Relaxed structures from a DFT study of SiHI2 adsorbed on Si-terminated CoSi2(111) precovered with 2.7 Me-amd per nm²

They can include metastable forms and reference structures, such as a clean host or a free molecule. Learned potentials proposed many of the starting structures, and made any amorphous part.

A slab (C16Co48H37I2N8Si97), relaxed in rev-vdW-DF2 with the first 72 atoms held:
208
Lattice="13.1029 0 0 -6.5515 11.3475 0 0 0 27.5" pbc="T T F"
Si 4.368 0 6
Si 10.919 0 6
Si 1.092 1.891 6
Si 7.643 1.891 6
Si -2.184 3.783 6
Si 4.368 3.783 6
Si 1.092 5.674 6
Si 7.643 5.674 6
Si -2.184 7.565 6
Si 4.368 7.565 6
Si -5.46 9.456 6
Si 1.092 9.456 6
Co 2.184 0 6.772
Co 8.735 0 6.772
Co -1.092 1.891 6.772
Co 5.46 1.891 6.772
Co 2.184 3.783 6.772
Co 8.735 3.783 6.772
Co -1.092 5.674 6.772
Co 5.459 5.674 6.772
Co -4.368 7.565 6.772
Co 2.184 7.565 6.772
Co -1.092 9.456 6.772
Co 5.459 9.456 6.772
Si 0 0 7.544
Si 6.551 0 7.544
Si 3.276 1.891 7.544
Si 9.827 1.891 7.544
Si 0 3.783 7.544
Si 6.551 3.783 7.544
Si -3.276 5.674 7.544
Si 3.276 5.674 7.544
Si 0 7.565 7.544
Si 6.551 7.565 7.544
Si -3.276 9.456 7.544
Si 3.276 9.456 7.544
Si 2.184 0 9.088
Si 8.735 0 9.088
Si -1.092 1.891 9.088
Si 5.46 1.891 9.088
Si 2.184 3.783 9.088
Si 8.735 3.783 9.088
Si -1.092 5.674 9.088
Si 5.459 5.674 9.088
Si -4.368 7.565 9.088
Si 2.184 7.565 9.088
Si -1.092 9.456 9.088
Si 5.459 9.456 9.088
Co 0 0 9.861
Co 6.551 0 9.861
Co 3.276 1.891 9.861
Co 9.827 1.891 9.861
Co 0 3.783 9.861
Co 6.551 3.783 9.861
Co -3.276 5.674 9.861
Co 3.276 5.674 9.861
Co 0 7.565 9.861
Co 6.551 7.565 9.861
Co -3.276 9.456 9.861
Co 3.276 9.456 9.861
Si 4.368 0 10.633
Si 10.919 0 10.633
Si 1.092 1.891 10.633
Si 7.643 1.891 10.633
Si -2.184 3.783 10.633
Si 4.368 3.783 10.633
Si 1.092 5.674 10.633
Si 7.643 5.674 10.633
Si -2.184 7.565 10.633
Si 4.368 7.565 10.633
Si -5.46 9.456 10.633
Si 1.092 9.456 10.633
Si 3.254 1.921 12.134
Si -0.025 3.761 12.142
Si -0.001 7.587 12.138
Si -3.339 9.447 12.148
Si 6.577 0.022 12.155
Si 9.79 1.832 12.203
Si 6.557 3.795 12.184
Si 9.793 5.624 12.152
Si 3.272 5.737 12.174
Si 6.555 7.548 12.192
Si 3.259 9.462 12.2
Si 6.546 11.311 12.175
Co 4.309 0.019 12.867
Co 1.068 1.864 12.898
Co 10.887 3.712 12.908
Co -2.242 7.546 12.869
Co 4.316 3.843 13.014
Co 1.021 5.705 12.998
Co 7.662 5.656 12.974
Co 7.619 9.434 12.976
Co 4.397 11.305 13.007
Co 7.621 1.89 13.133
Co 4.386 7.598 13.066
Co 1.043 9.478 13.07
Si -1.182 9.46 13.432
Si 5.395 1.9 13.485
Si 2.114 3.784 13.479
Si -1.181 5.652 13.472
Si -1.063 1.878 13.7
Si 5.514 5.703 13.744
Si -4.348 7.568 13.721
Si 2.185 7.575 13.662
Si -4.365 11.332 13.655
Si 8.792 0 13.768
Si 8.789 3.805 13.798
Si 5.531 9.466 13.859
Si 1.372 1.872 15.196
Si -1.987 3.772 15.228
Si -1.921 7.501 15.164
Si -1.89 11.309 15.164
Si 11.21 0.041 15.346
Si 4.837 3.773 15.295
Si 1.52 5.633 15.265
Si 7.937 5.724 15.302
Si -5.238 9.477 15.309
Si 8.087 1.972 15.444
Si 4.727 7.587 15.414
Si 1.47 9.45 15.353
Co 5.904 1.797 15.629
Co 2.653 3.678 15.618
Co -0.685 5.58 15.624
Co -0.719 9.369 15.578
Co 2.512 0.02 15.934
Co 2.529 7.538 15.932
Co -0.764 1.971 16
Co -4.032 7.64 16.013
Co 9.04 0.022 16.082
Co 5.783 5.677 16.066
Co 9.036 3.916 16.171
Co 5.767 9.511 16.389
Si 0.213 7.466 16.547
Si 3.812 1.896 16.603
Si 0.553 3.821 16.612
Si 0.183 11.22 16.61
Si 0.363 0.12 16.693
Si 3.499 5.522 16.7
Si -2.704 5.795 16.746
Si -2.73 9.535 16.656
Si 3.5 9.463 16.694
Si 10.174 1.959 16.789
Si 6.738 3.647 16.812
Si 6.919 7.535 16.789
N 0.896 4.137 18.432
N -0.116 7.368 18.392
N -0.194 11.012 18.437
H 2.319 1.018 18.516
N 4.09 2.128 18.45
N 3.003 5.284 18.495
N -2.211 6.226 18.526
H 1.548 8.634 18.459
N -2.324 9.919 18.453
H 8.086 0.834 18.62
N 6.222 3.222 18.595
H -1.055 3.385 18.576
H -4.314 9.309 18.622
Si 5.34 9.382 18.6
H 4.764 6.383 18.72
H 8.903 5.716 18.831
H 8.196 3.759 18.919
C 5.115 2.681 19.136
C 1.948 4.679 19.08
C -1.117 6.778 19.078
H 4.111 8.657 19.09
C -1.238 10.431 19.064
C 2.972 1.558 19.219
C -0.194 3.558 19.238
C 0.959 8.02 19.153
C 7.457 0.2 19.259
C -3.454 9.48 19.284
C -3.281 5.777 19.427
C 4.015 5.906 19.364
C 7.275 3.682 19.513
H 1.656 7.29 19.59
H 1.564 10.751 19.646
H 2.369 2.33 19.713
H 0.079 2.574 19.653
H 10.033 4.778 19.849
H -3.257 8.526 19.79
H 7.045 4.677 19.937
H 0.572 8.666 19.948
I 11.433 0.153 20.029
H 3.31 0.84 19.975
H 4.555 5.171 19.975
H 3.594 6.678 20.027
H -3.754 10.224 20.034
H 7.091 0.802 20.1
H -0.505 4.223 20.052
H -3.477 6.485 20.243
H 7.467 2.97 20.328
I 6.741 8.046 20.49
C 1.942 4.635 20.596
C -1.042 6.755 20.593
C -1.21 10.381 20.579
C 5.03 2.709 20.653
H 4.014 2.557 21.019
H 5.4 3.663 21.048
H 1.357 3.796 20.984
H 2.956 4.564 20.997
H 1.508 5.558 21.013
H -1.383 5.79 20.985
H -0.034 6.943 20.967
H -1.704 7.515 21.035
H -1.791 9.539 20.961
H -0.189 10.304 20.968
H -1.653 11.29 21.013
H 5.665 1.929 21.099

A slab (C16Co48H37I2N8Si97), relaxed in rev-vdW-DF2 with the first 72 atoms held:
208
Lattice="13.1029 0 0 -6.5515 11.3475 0 0 0 27.5" pbc="T T F"
Si 4.368 0 6
Si 10.919 0 6
Si 1.092 1.891 6
Si 7.643 1.891 6
Si -2.184 3.783 6
Si 4.368 3.783 6
Si 1.092 5.674 6
Si 7.643 5.674 6
Si -2.184 7.565 6
Si 4.368 7.565 6
Si -5.46 9.456 6
Si 1.092 9.456 6
Co 2.184 0 6.772
Co 8.735 0 6.772
Co -1.092 1.891 6.772
Co 5.46 1.891 6.772
Co 2.184 3.783 6.772
Co 8.735 3.783 6.772
Co -1.092 5.674 6.772
Co 5.459 5.674 6.772
Co -4.368 7.565 6.772
Co 2.184 7.565 6.772
Co -1.092 9.456 6.772
Co 5.459 9.456 6.772
Si 0 0 7.544
Si 6.551 0 7.544
Si 3.276 1.891 7.544
Si 9.827 1.891 7.544
Si 0 3.783 7.544
Si 6.551 3.783 7.544
Si -3.276 5.674 7.544
Si 3.276 5.674 7.544
Si 0 7.565 7.544
Si 6.551 7.565 7.544
Si -3.276 9.456 7.544
Si 3.276 9.456 7.544
Si 2.184 0 9.088
Si 8.735 0 9.088
Si -1.092 1.891 9.088
Si 5.46 1.891 9.088
Si 2.184 3.783 9.088
Si 8.735 3.783 9.088
Si -1.092 5.674 9.088
Si 5.459 5.674 9.088
Si -4.368 7.565 9.088
Si 2.184 7.565 9.088
Si -1.092 9.456 9.088
Si 5.459 9.456 9.088
Co 0 0 9.861
Co 6.551 0 9.861
Co 3.276 1.891 9.861
Co 9.827 1.891 9.861
Co 0 3.783 9.861
Co 6.551 3.783 9.861
Co -3.276 5.674 9.861
Co 3.276 5.674 9.861
Co 0 7.565 9.861
Co 6.551 7.565 9.861
Co -3.276 9.456 9.861
Co 3.276 9.456 9.861
Si 4.368 0 10.633
Si 10.919 0 10.633
Si 1.092 1.891 10.633
Si 7.643 1.891 10.633
Si -2.184 3.783 10.633
Si 4.368 3.783 10.633
Si 1.092 5.674 10.633
Si 7.643 5.674 10.633
Si -2.184 7.565 10.633
Si 4.368 7.565 10.633
Si -5.46 9.456 10.633
Si 1.092 9.456 10.633
Si 3.25 5.671 12.146
Si 3.277 1.854 12.172
Si 9.808 1.878 12.162
Si 0.017 3.753 12.17
Si 6.595 3.768 12.169
Si 9.796 5.684 12.182
Si -0.002 7.598 12.187
Si 6.581 7.596 12.166
Si -3.288 9.456 12.168
Si 3.25 9.492 12.172
Si -0.007 11.335 12.189
Si 6.553 11.339 12.187
Co 4.37 3.755 12.886
Co 10.897 3.76 12.886
Co 1.09 5.681 12.944
Co 4.344 7.593 12.876
Co 10.889 0.021 12.953
Co 1.117 1.863 12.987
Co 7.657 1.86 12.991
Co -2.219 7.585 12.961
Co -5.428 9.465 13.046
Co 1.108 9.48 13.008
Co -2.202 11.311 12.969
Co 7.633 5.704 13.057
Si -1.1 5.661 13.549
Si 5.396 5.679 13.461
Si 5.46 1.876 13.649
Si 5.441 9.468 13.608
Si -1.079 1.901 13.669
Si 2.203 3.784 13.664
Si 8.742 3.765 13.695
Si 2.192 7.559 13.723
Si 2.203 0.003 13.809
Si 8.748 0.002 13.846
Si -4.352 7.588 13.845
Si -1.077 9.437 13.756
Si -2.15 3.753 15.174
Si 4.46 3.792 15.179
Si 4.407 7.587 15.165
Si 10.93 0.088 15.258
Si 1.2 1.888 15.312
Si 7.728 1.859 15.334
Si 1.174 5.671 15.271
Si -2.169 7.56 15.274
Si 1.173 9.435 15.321
Si -2.152 11.325 15.257
Si 7.793 5.721 15.365
Si -5.362 9.47 15.376
Co 5.596 5.742 15.65
Co -1.079 5.668 15.771
Co 5.526 1.865 15.928
Co 2.305 3.8 15.938
Co 5.504 9.536 15.86
Co -0.978 1.965 15.961
Co 8.757 3.768 15.986
Co 2.284 7.512 16.057
Co -0.986 9.362 16.107
Co 2.267 0 16.351
Co 8.818 0.02 16.374
Co -4.306 7.576 16.373
Si 6.483 3.876 16.638
Si -3.141 5.553 16.576
Si 6.507 7.625 16.608
Si 3.405 9.376 16.552
Si -0.056 11.331 16.647
Si -0.024 0.048 16.661
Si 3.403 1.977 16.655
Si 9.976 1.983 16.741
Si 0.08 3.942 16.665
Si 3.572 5.607 16.71
Si -3.09 9.473 16.707
Si 0.084 7.351 16.823
H 0.827 2.344 18.433
N 8.705 7.36 18.371
N 6.43 7.644 18.426
H 1.389 9.432 18.357
N 2.309 11.301 18.387
H 7.641 2.667 18.549
N 6.073 4.03 18.45
N 0.325 4.368 18.465
N 4.048 5.299 18.528
H -2.326 7.278 18.452
H 4.356 7.833 18.486
N 9.974 1.95 18.558
H -2.09 3.745 18.629
N -0.05 6.724 18.646
Si -4.269 11.042 18.562
H 2.261 6.312 18.783
H -0.564 8.713 19.048
C 5.095 4.677 19.108
C -3.173 7.171 19.132
C 7.594 7.469 19.083
C 5.224 8.102 19.098
C 1.687 10.19 19.089
C 9.396 0.892 19.154
C 0.81 3.167 19.161
C 7.034 3.257 19.247
C 0.1 5.492 19.176
H 5.235 9.196 19.224
H -4.036 9.692 19.169
C 10.551 3.036 19.328
C 3.018 5.838 19.419
H 1.837 3.293 19.54
H -3.113 6.163 19.588
C -0.226 7.828 19.603
H 0.783 10.51 19.639
H 7.719 3.915 19.807
H 2.385 9.71 19.802
H 6.526 2.565 19.936
H 9.785 3.587 19.903
H -3.075 7.928 19.928
I 4.122 0.792 20.046
H 11.32 2.666 20.02
H 0.159 2.839 19.976
H 2.566 5.045 20.029
H 3.392 6.619 20.097
H 5.108 7.639 20.086
H 0.723 8.061 20.113
I -6.324 11.293 20.288
H -0.979 7.609 20.37
C 5.144 4.65 20.619
C 7.645 7.404 20.586
C 9.339 0.795 20.654
C 0.026 5.384 20.685
H 8.239 6.538 20.913
H 8.309 0.605 20.991
H 4.589 3.772 20.993
H 6.17 4.577 20.99
H -1.009 5.572 21.017
H 6.653 7.333 21.038
H 8.125 8.312 20.986
H 3.411 11.305 21.006
H 9.701 1.706 21.14
H 0.32 4.401 21.053
H 4.689 5.541 21.061
H 0.659 6.134 21.178

A slab (C16Co48H37I2N8Si97), relaxed in rev-vdW-DF2 with the first 72 atoms held:
208
Lattice="13.1029 0 0 -6.5515 11.3475 0 0 0 27.5" pbc="T T F"
Si 4.368 0 6
Si 10.919 0 6
Si 1.092 1.891 6
Si 7.643 1.891 6
Si -2.184 3.783 6
Si 4.368 3.783 6
Si 1.092 5.674 6
Si 7.643 5.674 6
Si -2.184 7.565 6
Si 4.368 7.565 6
Si -5.46 9.456 6
Si 1.092 9.456 6
Co 2.184 0 6.772
Co 8.735 0 6.772
Co -1.092 1.891 6.772
Co 5.46 1.891 6.772
Co 2.184 3.783 6.772
Co 8.735 3.783 6.772
Co -1.092 5.674 6.772
Co 5.459 5.674 6.772
Co -4.368 7.565 6.772
Co 2.184 7.565 6.772
Co -1.092 9.456 6.772
Co 5.459 9.456 6.772
Si 0 0 7.544
Si 6.551 0 7.544
Si 3.276 1.891 7.544
Si 9.827 1.891 7.544
Si 0 3.783 7.544
Si 6.551 3.783 7.544
Si -3.276 5.674 7.544
Si 3.276 5.674 7.544
Si 0 7.565 7.544
Si 6.551 7.565 7.544
Si -3.276 9.456 7.544
Si 3.276 9.456 7.544
Si 2.184 0 9.088
Si 8.735 0 9.088
Si -1.092 1.891 9.088
Si 5.46 1.891 9.088
Si 2.184 3.783 9.088
Si 8.735 3.783 9.088
Si -1.092 5.674 9.088
Si 5.459 5.674 9.088
Si -4.368 7.565 9.088
Si 2.184 7.565 9.088
Si -1.092 9.456 9.088
Si 5.459 9.456 9.088
Co 0 0 9.861
Co 6.551 0 9.861
Co 3.276 1.891 9.861
Co 9.827 1.891 9.861
Co 0 3.783 9.861
Co 6.551 3.783 9.861
Co -3.276 5.674 9.861
Co 3.276 5.674 9.861
Co 0 7.565 9.861
Co 6.551 7.565 9.861
Co -3.276 9.456 9.861
Co 3.276 9.456 9.861
Si 4.368 0 10.633
Si 10.919 0 10.633
Si 1.092 1.891 10.633
Si 7.643 1.891 10.633
Si -2.184 3.783 10.633
Si 4.368 3.783 10.633
Si 1.092 5.674 10.633
Si 7.643 5.674 10.633
Si -2.184 7.565 10.633
Si 4.368 7.565 10.633
Si -5.46 9.456 10.633
Si 1.092 9.456 10.633
Si -3.326 9.457 12.146
Si 0.037 -0.001 12.183
Si 9.77 1.834 12.185
Si 3.194 1.914 12.169
Si 0.047 3.777 12.176
Si 6.576 3.782 12.158
Si 9.748 5.65 12.162
Si 3.196 5.732 12.187
Si 0.039 7.554 12.163
Si 6.579 7.576 12.174
Si 3.212 9.458 12.184
Si 0.031 11.341 12.159
Co 4.317 0.014 12.857
Co 10.888 3.742 12.867
Co 4.315 3.82 12.86
Co -2.232 7.548 12.855
Co 4.366 7.636 12.945
Co -5.457 9.456 12.989
Co 4.378 11.289 12.951
Co 1.085 1.906 13.127
Co 7.607 1.881 13.116
Co 7.616 5.66 13.115
Co 1.062 9.443 13.133
Co 1.07 5.686 13.164
Si 5.375 1.911 13.436
Si -1.167 5.655 13.441
Si -1.171 9.456 13.431
Si 11.963 1.867 13.541
Si 5.381 5.695 13.47
Si 8.799 3.77 13.724
Si -4.327 7.58 13.717
Si -4.321 11.327 13.746
Si 2.243 11.338 13.749
Si 2.256 3.788 13.808
Si 2.267 7.553 13.819
Si 5.529 9.453 13.764
Si -1.869 7.599 15.144
Si 4.659 0.029 15.157
Si -1.849 3.779 15.162
Si 4.635 3.809 15.178
Si 4.657 7.592 15.287
Si -5.184 9.444 15.316
Si 4.698 11.299 15.284
Si 1.558 1.874 15.43
Si 8.08 1.899 15.406
Si 8.13 5.657 15.391
Si 1.519 9.41 15.415
Si 1.558 5.618 15.486
Co 5.868 1.952 15.578
Co -0.654 5.73 15.579
Co 5.902 5.718 15.612
Co -0.664 9.518 15.57
Co -0.675 1.873 15.738
Co 9.154 3.779 16.022
Co -3.972 7.582 16.01
Co 2.54 11.333 16.045
Co -3.976 11.269 16.05
Co 2.586 3.725 16.15
Co 2.563 7.49 16.174
Co 5.791 9.44 16.364
Si 6.774 0.083 16.565
Si 10.29 1.877 16.631
Si 6.812 3.848 16.553
Si 0.175 3.859 16.649
Si -2.673 5.663 16.626
Si 6.929 7.501 16.606
Si 0.194 7.65 16.613
Si 0.374 0.044 16.672
Si -2.652 9.405 16.67
Si 3.551 9.444 16.748
Si 3.903 1.786 16.751
Si 3.938 5.563 16.805
N 6.458 0.209 18.409
N -0.494 3.91 18.424
N 6.558 3.979 18.395
N -2.413 5.343 18.435
N -0.317 7.776 18.424
H 8.508 3.218 18.464
N -2.259 9.162 18.479
H 1.83 10.737 18.482
N 4.422 1.457 18.555
H 0.872 2.346 18.58
N 4.547 5.26 18.588
H 1.109 6.274 18.593
H 8.862 6.359 18.56
Si 5.411 9.237 18.562
H -4.091 10.154 18.653
H 2.916 2.84 18.854
H 3.068 6.652 18.95
C -1.485 4.579 19.046
C 5.454 0.789 19.1
C 7.636 3.3 19.133
C 5.577 4.568 19.109
H 4.265 8.411 19.059
C -1.268 8.479 19.075
C 9.636 5.977 19.242
C 0.611 6.999 19.249
C 1.017 10.977 19.183
C 0.331 3.023 19.253
C -3.318 9.741 19.319
C 3.43 2.069 19.447
H 7.352 2.28 19.419
C 3.635 5.917 19.531
H 1.388 7.641 19.701
H 0.731 10.049 19.698
H 2.678 1.335 19.787
H 1.071 3.595 19.843
H -3.096 6.841 19.808
H 7.984 0.335 19.918
H -0.271 2.393 19.919
H 9.164 5.28 19.942
H -2.954 10.566 19.946
H 7.94 3.853 20.027
H 2.924 5.201 19.984
H 0.099 6.444 20.047
H -3.794 8.986 19.953
I 4.755 11.328 19.986
H 3.882 2.558 20.317
H 4.175 6.463 20.316
C -1.598 4.403 20.545
I 6.853 8.062 20.533
C 5.522 0.667 20.612
C 5.646 4.443 20.616
C -1.218 8.448 20.591
H 10.967 3.465 20.771
H 6.083 3.489 20.92
H -0.644 11.035 20.906
H 6.214 1.411 21.038
H -0.613 4.331 21.019
H -2.145 5.223 21.018
H 6.266 5.256 21.028
H -1.518 7.463 20.978
H -0.196 8.623 20.954
H -1.882 9.186 21.044
H 4.549 0.807 21.089
H 4.659 4.523 21.078

A slab (C16Co48H37I2N8Si97), relaxed in rev-vdW-DF2 with the first 72 atoms held:
208
Lattice="13.1029 0 0 -6.5515 11.3475 0 0 0 27.5" pbc="T T F"
Si 4.368 0 6
Si 10.919 0 6
Si 1.092 1.891 6
Si 7.643 1.891 6
Si -2.184 3.783 6
Si 4.368 3.783 6
Si 1.092 5.674 6
Si 7.643 5.674 6
Si -2.184 7.565 6
Si 4.368 7.565 6
Si -5.46 9.456 6
Si 1.092 9.456 6
Co 2.184 0 6.772
Co 8.735 0 6.772
Co -1.092 1.891 6.772
Co 5.46 1.891 6.772
Co 2.184 3.783 6.772
Co 8.735 3.783 6.772
Co -1.092 5.674 6.772
Co 5.459 5.674 6.772
Co -4.368 7.565 6.772
Co 2.184 7.565 6.772
Co -1.092 9.456 6.772
Co 5.459 9.456 6.772
Si 0 0 7.544
Si 6.551 0 7.544
Si 3.276 1.891 7.544
Si 9.827 1.891 7.544
Si 0 3.783 7.544
Si 6.551 3.783 7.544
Si -3.276 5.674 7.544
Si 3.276 5.674 7.544
Si 0 7.565 7.544
Si 6.551 7.565 7.544
Si -3.276 9.456 7.544
Si 3.276 9.456 7.544
Si 2.184 0 9.088
Si 8.735 0 9.088
Si -1.092 1.891 9.088
Si 5.46 1.891 9.088
Si 2.184 3.783 9.088
Si 8.735 3.783 9.088
Si -1.092 5.674 9.088
Si 5.459 5.674 9.088
Si -4.368 7.565 9.088
Si 2.184 7.565 9.088
Si -1.092 9.456 9.088
Si 5.459 9.456 9.088
Co 0 0 9.861
Co 6.551 0 9.861
Co 3.276 1.891 9.861
Co 9.827 1.891 9.861
Co 0 3.783 9.861
Co 6.551 3.783 9.861
Co -3.276 5.674 9.861
Co 3.276 5.674 9.861
Co 0 7.565 9.861
Co 6.551 7.565 9.861
Co -3.276 9.456 9.861
Co 3.276 9.456 9.861
Si 4.368 0 10.633
Si 10.919 0 10.633
Si 1.092 1.891 10.633
Si 7.643 1.891 10.633
Si -2.184 3.783 10.633
Si 4.368 3.783 10.633
Si 1.092 5.674 10.633
Si 7.643 5.674 10.633
Si -2.184 7.565 10.633
Si 4.368 7.565 10.633
Si -5.46 9.456 10.633
Si 1.092 9.456 10.633
Si 3.253 1.921 12.135
Si -0.024 3.761 12.142
Si 0 7.586 12.139
Si -3.339 9.447 12.148
Si 6.577 0.022 12.155
Si 9.79 1.833 12.203
Si 6.557 3.795 12.184
Si 9.793 5.624 12.152
Si 3.271 5.736 12.175
Si 6.556 7.549 12.192
Si 3.258 9.462 12.201
Si 6.547 11.312 12.175
Co 4.309 0.02 12.866
Co 1.068 1.863 12.899
Co 10.886 3.713 12.908
Co -2.242 7.546 12.869
Co 4.316 3.843 13.012
Co 1.022 5.704 13.001
Co 7.662 5.656 12.974
Co 7.62 9.434 12.977
Co 4.396 11.306 13.005
Co 7.62 1.89 13.133
Co 4.386 7.598 13.06
Co 1.043 9.477 13.07
Si -1.183 9.461 13.431
Si 5.394 1.901 13.485
Si 2.115 3.783 13.484
Si -1.181 5.653 13.474
Si -1.064 1.878 13.699
Si 5.513 5.702 13.743
Si -4.348 7.568 13.723
Si 2.187 7.575 13.664
Si -4.364 11.332 13.66
Si 8.792 0 13.767
Si 8.788 3.805 13.798
Si 5.53 9.466 13.856
Si 1.366 1.873 15.199
Si -1.991 3.773 15.229
Si -1.927 7.5 15.165
Si -1.896 11.31 15.164
Si 11.204 0.04 15.343
Si 4.829 3.774 15.295
Si 1.517 5.631 15.27
Si 7.931 5.724 15.3
Si -5.238 9.476 15.31
Si 8.082 1.973 15.443
Si 4.722 7.588 15.407
Si 1.466 9.449 15.353
Co 5.899 1.8 15.63
Co 2.646 3.677 15.626
Co -0.688 5.58 15.627
Co -0.724 9.37 15.577
Co 2.509 0.021 15.941
Co 2.526 7.536 15.935
Co -0.77 1.97 15.998
Co -4.037 7.637 16.017
Co 9.035 0.022 16.08
Co 5.776 5.678 16.066
Co 9.031 3.918 16.171
Co 5.764 9.51 16.379
Si 0.211 7.469 16.54
Si 3.81 1.897 16.61
Si 0.545 3.821 16.617
Si 0.178 11.222 16.607
Si 0.358 0.118 16.692
Si 3.494 5.522 16.708
Si -2.733 9.535 16.659
Si 3.498 9.463 16.691
Si 10.168 1.959 16.786
Si 6.732 3.649 16.81
Si -2.704 5.794 16.753
Si 6.912 7.533 16.788
N 0.886 4.114 18.446
N -0.112 7.375 18.382
N -0.198 11.018 18.434
H 2.284 1.081 18.523
N 4.09 2.136 18.458
N 2.993 5.27 18.505
N -2.199 6.223 18.531
H 1.472 8.739 18.458
N -2.319 9.91 18.456
H 8.08 0.847 18.613
H -0.878 2.996 18.561
N 6.219 3.234 18.594
H -4.288 9.237 18.629
Si 5.341 9.355 18.589
H 4.908 6.066 18.774
H 8.179 3.825 18.906
H 8.903 5.777 18.857
C 5.119 2.684 19.14
C 1.914 4.708 19.089
C -1.096 6.768 19.075
C 0.958 8.045 19.136
H 4.116 8.62 19.069
C -1.237 10.431 19.064
C 2.967 1.578 19.229
C 7.454 0.21 19.253
C -0.166 3.467 19.253
C -3.441 9.46 19.292
C -3.27 5.792 19.439
C 4.021 5.844 19.386
C 7.268 3.711 19.509
H 1.719 7.336 19.491
H 1.564 10.764 19.64
H 2.398 2.353 19.758
H 10.014 4.778 19.838
H 3.699 6.791 19.849
H -3.217 8.53 19.833
H 0.233 2.662 19.889
H -0.719 4.185 19.873
I 11.423 0.121 20.024
H 3.294 0.823 19.954
H 7.013 4.691 19.951
H 0.57 8.614 19.988
H -3.774 10.218 20.015
H 7.089 0.81 20.096
H 4.324 5.155 20.183
H 7.493 2.992 20.309
H -3.428 6.491 20.272
I 6.742 8.03 20.483
C 1.881 4.763 20.606
C -0.98 6.717 20.586
C -1.204 10.388 20.579
C 5.055 2.699 20.658
H 0.057 6.789 20.919
H 4.058 2.48 21.043
H 2.651 4.109 21.039
H 0.919 4.459 21.02
H -1.403 5.787 20.981
H 2.111 5.775 20.963
H -1.796 9.557 20.969
H -0.183 10.3 20.964
H -1.633 11.306 21.009
H 5.744 1.956 21.088
H 5.375 3.671 21.053
H -1.538 7.539 21.061
